Simulation summary

| Formula | Space group | Case | Method | Result |
|---|---|---|---|---|
| WMo2N3 | Cmc21 | - | PET-OMAD-S (machine-learned potential) | lowest zone-center optical phonon frequency (negative if imaginary) 116.7 cm-1 |
| cubic perovskite cesium cadmium fluoride | - | under +2.4% shear between [001] and [110] | DFT (PBE) | lowest zone-center optical phonon frequency (negative if imaginary) 69.15 cm-1; average high-frequency dielectric constant 2.612; long-wavelength refractive index n∞ averaged over polarisation directions 1.616 |